DFT results

crystal  space group  case  functional  remark  result
Ga2Co3Sr  P6/mmm  cell parameters taken from SrIr3Ga2  PET-OMat-S (machine-learned potential)  -  minimum optical phonon frequency ω_min at the Γ point (imaginary modes negative) -38.76 cm-1
Ga4Al2As5Sb  P3m1  -  hybrid DFT (HSE06)  -  incompressibility 68 GPa
monteponite (cadmium(II) oxide)  -  -1.2% (001) biaxial strain  BLYP  -  electronic DOS in a window of about ±0.2 eV centered on the Fermi energy 0.227 states/eV per atom; avg. Fermi velocity vF 2.092 10⁵ m/s; energy difference ΔE with respect to the unstrained lattice 2.066 meV atom⁻¹; mean in-plane stress (negative in compression) -2.147 GPa
BiSbO4  Cm  -  hybrid DFT (HSE06)  -  calculated electronic band gap 3.56 eV
CoMnHfGe  F-43m  -  RPA@r²SCAN  -  formation enthalpy -0.29 eV/atom
NiRuW2  Pmm2  uniaxial strain ∥ [001]: -1%  DFT (r2SCAN)  doubtful: the average over energy may be far from the value at the Fermi level itself, and can even change the other way  electronic DOS in a window of about ±0.2 eV centered on the Fermi energy 0.859 states/eV per atom
SnAgPt2  Fm-3m  -  rev-vdW-DF2  -  formation enthalpy -0.10 eV/atom
CoPtSi  F-43m  on the lattice of IrPtSi  DFT (r2SCAN)  without LO-TO splitting  highest Γ-point phonon frequency 320 cm-1
W2NbTa3C3  P3m1  -  DFT-PBEsol  -  electronic DOS in a window of about ±0.2 eV centered on the Fermi energy 0.354 states/eV per atom; modulus of rigidity (Hill average) 155.5 GPa; E_VRH 394.6 GPa; C11 505.7 GPa; C12 162.8 GPa; C13 174.4 GPa
AgBiOSe  P4/nmm  -  DFT-PBEsol  doubtful  static dielectric constant 100.5
PtPdSr2Sb2  Pc  -  DFT (r2SCAN)  -  electronic DOS in a window of about ±0.4 eV centered on the Fermi energy 0.408 states/eV per atom
MoTiP  Pmmn  -  DFT (r2SCAN)  -  electronic DOS in a window of about ±0.2 eV centered on the Fermi energy 0.622 states/eV per atom